An In atom (bonded to 5 O; 2.74 Å from the defect) at interstitial H (charge -1; as a hydroxyl; nearest metals Ga at 2.4 Å, Zn at 2.7 Å, In at 2.7 Å, In at 2.9 Å and Ga at 2.9 Å) in low-density a-InGaZnO$_4$ (ρ = 4.75 g/cm³) was studied in LAK on r²SCAN geometries (remark: such values missed their lab check, which had only other elements; a learned potential made the glass; it may ionize in a larger cell; metals trap two of the electrons, and in HSE06 such forms are almost never as stable as charge +1), where its quadrupole coupling C_Q of ¹¹⁵In equals 289 MHz.